Calculated properties

## ZnIn2 (Fm-3m)
AM05 results
density of states within about 0.2 eV of the Fermi level: 0.360 states/eV per atom

## Cr3Te4 (R-3)
HSE06 results
calculated band gap: 0.0 eV

## Au2MgSiSe4 (I-42m)
PBEsol results
remark: without LO-TO splitting
highest zone-center phonon frequency: 383 cm⁻¹

## Li2YbLuF8 (I-4)
r2SCAN0 results
remark: 4f levels left out
calculated smallest direct gap: 11.48 eV